First-principles data

## NiIn8Te6 in Fm-3m, (100) surface
PET-MAD results
adsorption energy of intact CO2 from a machine-learned potential, with geometries optimized by the same potential: -0.37 eV

## rock-salt MnN in Fm-3m, (100) surface
PET-MAD results
adsorption energy of intact CO2 from a machine-learned potential, with geometries optimized by the same potential: -0.29 eV